First-principles data

| crystal | system | functional | Bader charge of Hf (one atom 4.2 Å from the defect's centre) [e] | Bader charge of O (one atom 4.3 Å from the defect's centre) [e] |
|---|---|---|---|---|
| baddeleyite-type HfO2 | V_O defect, charge +2, on the O site with 3 Hf at 2.04 to 2.14 Å | DFT (r2SCAN) | 2.65 | -1.33 |